First-principles data

* cubic PdCd<sub>3</sub> (space group Pm-3m, no. 221), -1.5% uniaxial strain along [001]: PET-OMAD-S (machine-learned potential) (remark: without LO-TO splitting) highest zone-center phonon 174 cm-1